First-principles data

formula  system  method  remark  result
amorphous MoO3 surface bearing 4.1 OH groups per square nanometer, a model of the native oxide on Mo metal  tetrakis(tert-butoxo)hafnium adsorbed, supercell area 1.46 nm², p_gas = 10 Pa  transition-state theory on rev-vdW-DF2//r2SCAN+rVV10  not checked against measurements; one patch of a glass that a learned potential made  log10 of the equilibrium fractional coverage of the molecular (non-dissociated) precursor state at 250 °C, ignoring its reactions -9.4
amorphous SiO2 surface with an OH density of 4.1 nm⁻²  tricarbonyl(trimethylenemethane)ruthenium adsorbed on a full inhibitor layer of trimethoxy(propyl)silane (bound by Si(nPr)(OMe)3 + H* → SiC5H13O2* + CH4O; 2.8 per nm²), less one molecule per cell,, supercell area 1.45 nm², p_gas = 10 Pa  transition-state theory on HSE06-D3(BJ)//r2SCAN+rVV10  not checked against measurements; one patch of a glass that a learned potential made; the slab has a lower form; with estimated vibrations  log10 of the equilibrium fractional coverage of the molecular (non-dissociated) precursor state at 250 °C, ignoring its reactions -6.3
bare TiN(100)  HfCl4 adsorbed on a full inhibitor layer of ethanol (bound by EtOH → C2H5O* + ½ H2; 6.7 per nm²), less one molecule per cell,, 1.78 nm² cell, gas at 10 Pa  transition-state theory on r2SCAN+rVV10  not checked against measurements; it binds more strongly between the inhibitors; with estimated vibrations  log10 of the equilibrium fractional coverage of the molecular (non-dissociated) precursor state at 250 °C, ignoring its reactions -8.3
Mo (110), bare  1-hexyne adsorbed, supercell area 1.12 nm², p_gas = 10 Pa  transition-state theory on rev-vdW-DF2//r2SCAN+rVV10  this method missed its lab check on desorption  log10 of the equilibrium fractional coverage of the molecular (non-dissociated) precursor state at 250 °C, ignoring its reactions 0.0
amorphous HfO2 surface with an OH density of 6.7 nm⁻²  tetrakis(dimethylamido)hafnium adsorbed on a full inhibitor layer of trichloro(propyl)silane (bound by Si(nPr)Cl3 + H* → SiC3H7Cl2* + HCl; 2.5 per nm²), supercell area 1.19 nm², p_gas = 10 Pa  transition-state theory on ωB97M-V//r2SCAN+rVV10  not checked against measurements; one patch of a glass that a learned potential made; with estimated vibrations  log10 of the equilibrium fractional coverage of the molecular (non-dissociated) precursor state at 250 °C, ignoring its reactions -5.9
Ru (0001), bare  bis(ethylcyclopentadienyl)ruthenium adsorbed on a full inhibitor layer of 3-hexyne (bound by hexyne → C6H9* + ½ H2; 3.2 per nm²), less one molecule per cell,, supercell area 1.57 nm², p_gas = 10 Pa  transition-state theory on r2SCAN+rVV10  not checked against measurements; with estimated vibrations  log10 of the equilibrium fractional coverage of the molecular (non-dissociated) precursor state at 250 °C, ignoring its reactions -7.9
bare W(110)  MoCl5 adsorbed on a full inhibitor layer of 3-hexyne (bound by hexyne → C6H9* + ½ H2; 3.4 per nm²), less one molecule per cell,, 1.48 nm² cell, gas at 10 Pa  transition-state theory on r2SCAN+rVV10  not checked against measurements; with estimated vibrations  log10 of the equilibrium fractional coverage of the molecular (non-dissociated) precursor state at 400 °C, ignoring its reactions 0.0
amorphous Si3N4 with 4.3 NH2 and 4.3 NH per 100 Å² of surface  MoO2Cl2 adsorbed on a full inhibitor layer of benzenethiol (bound by PhSH + NH2* → C6H5S* + NH3; 3.4 per nm²), less one molecule per cell,, supercell area 1.16 nm², p_gas = 10 Pa  transition-state theory on r2SCAN+rVV10  not checked against measurements; one patch of a glass that a learned potential made; the slab has a lower form; with estimated vibrations  log10 of the equilibrium fractional coverage of the molecular (non-dissociated) precursor state at 400 °C, ignoring its reactions -5.1